Compound & Case & Method & Remark & Mean O-Pt ICOHP for added O bonded to 3 Pt [eV] & Mean ICOBI per O–Pt bond, added O with 3 Pt neighbours \\
\hline
initially bare Pt(111), after adsorbing 11.2 O per nm² & 0.80 nm² cell & r2SCAN+rVV10 & a rebuilt layer, which a real surface needn't reach; from a provisional projection; r2SCAN+rVV10's magnetism here may be an artefact & -3.37 & 0.44 \\